DFT results

formula, space group, system, lab value, theory, remark, result
CsCl-type CsI, Pm-3m, "(110) surface, 9.9 Å film", bulk CsI (Pm-3m): band gap 6.37 eV, HSE06@PBE, -, computed E_gap 4.2 eV
TaNbN, P1, -, -, PET-MAD-S 1.6 (machine-learned potential), -, G_VRH 99.20 GPa; VRH-averaged elastic modulus E 260.2 GPa; highest zone-center phonon frequency of the computed cell 602.7 1/cm; enthalpy of mixing ΔH_mix from the P-31m end members Nb₂N and Ta₂N -10.31 meV/atom
LuPdIn, P-62m, "substitutional tin impurity at the indium site, 16.7% Sn", -, r2SCAN+SOC, -, DOS near EF (about ±0.4 eV) 0.480 states/eV per atom
VOCl, Pmmn, "sheet, 1 layer", -, DFT-LDA, doubtful: it includes the strain energy of another functional's geometry, formation enthalpy -2.0 eV/atom
ordered Ga₀.₆Al₀.₄P (11-20), R3m, 3.9 Å film, -, PBE+D3, doubtful: it includes the strain energy of another functional's geometry, surface energy per unit area 0.8 J/m2
InTeI, P21/c, "sheet, 2 layers", -, r2SCAN+rVV10, -, electron affinity χ 4.6 eV
TaVC (11-20), P3m1, 6.0 Å film, -, DFT (PBEsol), -, DOS near EF (about ±0.2 eV) 0.993 states/eV per atom
Na₃LiC₂O₆, Cm, -, -, HSE06@PBE, -, computed E_gap 5.6 eV